Computed values

We ran r²SCAN+rVV10 on C4H8N2O6U (C2/c, monoclinic) and found that its calculated least direct gap is 1.65 eV and its calculated band gap with spin-orbit coupling is 1.46 eV.
When PdBaAs (P63/mmc, hexagonal) is calculated with r²SCAN+rVV10, the volume is 26 Å³ per atom.
We ran r2SCAN meta-GGA on Ca3Mg (P4/mmm) and found that its states at the Fermi level per eV per atom of its element (Ca 3d) is 0.87.
When Bi2Pd3S2 (C2/m, monoclinic) is calculated with r2SCAN meta-GGA, the reflectance (450 nm) is 50 %, the reflectance (550 nm) is 49 %, the reflectance (633 nm) is 52 % and the reflectance (650 nm) is 53 %.
We ran r²SCAN+rVV10 on C8H5MnO3 (P21/c, monoclinic) and found that its hole mass (along b) is 8.5 m_e and its hole mass (at 5° from the normal to the bc plane) is 24 m_e.
When Al15HfTb4 (R-3m, rhombohedral) is calculated with r2SCAN meta-GGA, the formation energy is -0.4 eV per atom.
We ran r²SCAN+U on Fe2SmBaO5 (P4/mmm, tetragonal) and found that its largest spin moment within a sphere without 4f moments is 3.69 μB.
When Zr2PN (P63/mmc, hexagonal) is calculated with r2SCAN meta-GGA, the states at the Fermi level is 0.14 per eV per atom.
When CuNi2Mg3 (Cmmm, orthorhombic) is calculated with r2SCAN meta-GGA, the unscreened plasma energy of free electrons is 6.16 eV, the least unscreened plasma energy over polarisations is 5.15 eV, the lowest plasmon is 13.97 eV, the plasmonic quality −ε1/ε2 at 633 nm is 0.35, the sunlight absorbed by an opaque piece is 30 % and the daylight through a 10 nm film is 26 %.
We ran r²SCAN+U on PdFeCa2O6 (C2/m, monoclinic) and found that its volume is 11 Å³ per atom.
When Mn2Ca2Si2C (C2/m, monoclinic) is calculated with r2SCAN meta-GGA, the nearest neighbours (Mn–C) is 1.84 Å, the nearest neighbours (Mn–Si) is 2.42 Å and the nearest neighbours (Ca–C) is 2.67 Å.
When Y2Li2Ge3 (Cmcm, orthorhombic) is calculated with r2SCAN meta-GGA, the mean Bader basin volume (Li) is 3.3 Å³, the mean Bader basin volume (Y) is 17.1 Å³ and the mean Bader basin volume (Ge) is 31.0 Å³.
When RhLiP2O7 (P21, monoclinic) is calculated with HSE06 hybrid DFT, the calculated band gap is 3.6 eV.
When P3-VNaS2 is calculated with r2SCAN meta-GGA, the formation energy is -1.3 eV per atom.
We ran r2SCAN meta-GGA on Mg17PdAl11 (Cm) and found that its nearest neighbours (Pd–Al) is 2.55 Å, its nearest neighbours (Al–Al) is 2.65 Å, its nearest neighbours (Mg–Pd) is 2.79 Å, its nearest neighbours (Mg–Al) is 2.87 Å and its nearest neighbours (Mg–Mg) is 2.97 Å.
We ran r²SCAN+U+rVV10 on C6H10CoN2O8 (C2/c, monoclinic) and found that its calculated least direct gap is 2.56 eV.
When Bi2La5O12 (C2/m, monoclinic) is calculated with r2SCAN meta-GGA, the formation energy is -2.8 eV per atom.
When Al3Zn2Zr3 (Cmcm, orthorhombic) is calculated with r2SCAN meta-GGA, the interband ε2 (3 eV) is 13 and the interband ε2 (5 eV) is 13.
We ran r2SCAN meta-GGA on AuPt2PdBa6 (R3, rhombohedral) and found that its nearest neighbours (Ba–Pt) is 3.16 Å, its nearest neighbours (Ba–Pd) is 3.19 Å and its nearest neighbours (Ba–Au) is 3.30 Å.
When Ni13Tb4C4 (Cmmm, orthorhombic) is calculated with r2SCAN meta-GGA, the reflectance (450 nm) is 49 %, the reflectance (550 nm) is 51 %, the reflectance (633 nm) is 55 % and the reflectance (650 nm) is 55 %.
We ran r2SCAN meta-GGA on CrSc3Mg2S8 (R-3m, rhombohedral) and found that its gap slope with pressure is 10.5 meV/GPa, its calculated gap slope with log volume is -0.82 eV, its log moment slope with log volume is 0.28 and its hydrostatic bulk modulus is 77.4 GPa.
When CaGa2Te4 (I-4) is calculated with r²SCAN+rVV10, the mean electron effective mass is 0.46 electron masses.
We ran r2SCAN meta-GGA on Ga2SrSi2 (I4/mmm, tetragonal) and found that its states at the Fermi level per eV per atom of its element (Sr 4d) is 0.27, its states at the Fermi level per eV per atom of its element (Ga 4s) is 0.088, its states at the Fermi level per eV per atom of its element (Ga 4p) is 0.28 and its states at the Fermi level per eV per atom of its element (Si 3p) is 0.16.
We ran r²SCAN+rVV10 on SrGdCuTeSe2 (Cmcm) and found that its field gradient Vzz (Sr) is -3.14 ×10²¹ V/m², its field gradient's asymmetry (Sr) is 0.33, its quadrupole coupling size (Sr) is 23.2 MHz, its highest NQR line (Sr) is 3.83 MHz, its field gradient Vzz (Gd) is 3.51 ×10²¹ V/m² and its field gradient's asymmetry (Gd) is 0.86.